DFT results

[DFT-PBEsol] Pt₃Sb₂ in Ibam, r2SCAN structure, axes c < a < b: ballistic conductance per area (across the (111) plane) = 0.325 ×10¹⁵ S/m²
[DFT-PBEsol] SnPdLa in Pnma, r2SCAN structure, axes b < a < c: ballistic conductance per area (across the (111) plane) = 0.399 ×10¹⁵ S/m²
[DFT-PBEsol] Pt₂YSi₂ in P4/nmm, r2SCAN structure: ballistic conductance per area (across the (001) plane) = 0.450 ×10¹⁵ S/m², ballistic conductance per area (across the (100) plane) = 0.697 ×10¹⁵ S/m², ballistic conductance per area (across the (110) plane) = 0.687 ×10¹⁵ S/m², ballistic conductance per area (across the (101) plane) = 0.668 ×10¹⁵ S/m², ballistic conductance per area (across the (111) plane) = 0.671 ×10¹⁵ S/m²
[LAK] 1T-titanium(IV) telluride in P-3m1, r2SCAN structure (remark: without dispersion, so weakly bound layers or chains may lie too far apart; the lattice has imaginary phonons at 295 K in one or more functionals): ballistic conductance per area (across the (0001) plane) = 0.0691 ×10¹⁵ S/m², ballistic conductance per area (across the (10-10) plane) = 0.235 ×10¹⁵ S/m², ballistic conductance per area (across the (11-20) plane) = 0.240 ×10¹⁵ S/m², ballistic conductance per area (across the (10-11) plane) = 0.217 ×10¹⁵ S/m²